First-principles data

Calculations on the band of the antisymmetric N-H stretch of hydrogen-bonded NH2 bonded to Si (one mode per cell) at the reacting site after the step N-H* + SiMe3(NMe2) → N-SiMe3* + HNMe2 on amorphous Si3N4 with 4.3 NH2/nm² and 4.3 NH/nm² (1.2 nm² per periodic cell) with PBEsol (remark: not checked against measurements; one small patch, and a learned potential made the glass; the product may have lower forms; rough, from few k-points) yield an in-plane IR intensity per cell (x + y) of 54 km/mol. Calculations on the band of the antisymmetric Si-O stretch of O bonded to La and two Si (one mode per cell) at the reacting site after the step La-O-H* + HfCl4 → La-O-HfCl3* + HCl (earlier: LaCp3 binds at O-H and loses Cp as CpH, then H2O replaces the grafted group's Cp with OH, releasing CpH (twice)) on α-cristobalite SiO2(101) with 4.9 single silanols per nm² (1.6 nm² cell) with r2SCAN+rVV10 (remark: not checked against measurements; the product may have lower forms) yield an IR intensity per cell from the dynamic dipole normal to the surface of 150 km/mol. With PBEsol, we obtain for the band of the antisymmetric C-H stretch of CH3 bonded to C (4 modes per cell) at the reacting site after the step Si-H* + Hf(MeCp)2Me(OMe) → Si-Hf(MeCp)2(OMe)* + CH4 on H-terminated Si(100)-(2×1) (one H per dimer atom) (1.2 nm² per periodic cell) (remark: not checked against measurements; the product may have lower forms; rough, from few k-points) an in-plane IR intensity per cell (x + y) of 20 km/mol. Calculations on the band of the O-H stretch of hydrogen-bonded OH bonded to two Zn (one mode per cell) at the reacting site before the step O-H* + O-AlCl2* → (O)2AlCl* + HCl (earlier: AlCl3 monomer binds at O-H and loses Cl as HCl) on amorphous InGaZnO4 with 6.9 OH per nm² (1.2 nm² cell) with PBEsol (remark: not checked against measurements; one small patch, and a learned potential made the glass; other bonds also changed, which the equation doesn't show) yield an IR intensity per cell from the dynamic dipole normal to the surface of 21 km/mol.